At the MACE-MPA-0 (machine-learned potential) level, a neutral V$_{\mathrm{Al}}$ center in YAP (AlYO$_3$) (40-atom cell, from the pure elements) shows an E$_f$ of 11.64 eV. At the PET-OMat-S (machine-learned potential) level, a neutral V$_{\mathrm{N}}$ center (site 2 of 3) in AlGaScN$_3$ in Imm2, orthorhombic (30-atom cell, from the pure elements) shows an E$_f$ of 3.05 eV. At the DFT-PBE level, a neutral Ga vacancy in calcite-type GaBO3 in R-3c (40-atom cell, from the pure elements) shows an E$_f$ of 9.54 eV. At the PET-OMat-S (machine-learned potential) level, a neutral H$_{\mathrm{i}}$ center in SnSi$_5$ in P31m, trigonal (36-atom cell, Si-rich) shows an E$_f$ of 1.05 eV. According to PBE+D3, a neutral V$_{\mathrm{O}}$ center (site 3 of 6) in AlGa$_3$O$_6$ in Cm, monoclinic (40-atom cell, from the pure elements) (remark: doubtful: it includes the strain energy of another functional's geometry) has an E$_f$ of 4.87 eV. At the DFT-PBE level, a neutral C$_{\mathrm{Ge}}$ center (site 1 of 2) in Si$_2$CGe in R3m, rhombohedral (32-atom cell, from the pure elements) shows an E$_f$ of -1.38 eV. At the DFT-r2SCAN level, a neutral O$_{\mathrm{i}}$ center in YLi$_2$ in Fd$\bar{3}$m, cubic (24-atom cell, Y-rich) (remark: doubtful: it includes the strain energy of another functional's geometry) shows an E$_f$ of -5.97 eV. At the MACE-MPA-0 (machine-learned potential) level, a neutral V$_{\mathrm{O}}$ center (next to 1 Ge, 1 Si and 1 Sn) in SnGe$_2$SiO$_8$ in Cmmm, orthorhombic (24-atom cell, from the pure elements) shows an E$_f$ of 4.59 eV.